First-principles data

formula  symmetry  method  result
Y3ScS4  Cmmm  r2SCAN meta-GGA  ε_1 at 633 nm -7.1; imaginary relative permittivity (2nk) at 633 nm 1.8
YTa2Ga2  I4/mmm  r2SCAN meta-GGA  V_zz at the Y nucleus -4.11 ×10²¹ V/m²; η_Q(Y) 0.00; V_zz at the Ta nucleus 2.42 ×10²¹ V/m²; η_Q(Ta) 0.00; size of the Ta NMR quadrupolar coupling C_Q 186 MHz; highest NQR transition frequency for Ta 39.8 MHz
TiPd4Au3  I4/mmm  r2SCAN meta-GGA  computed band-gap energy (incl. SOC) 0.00 eV
LaMn2P2  I4/mmm  r2SCAN meta-GGA  volume per atom 18.5 Å³/atom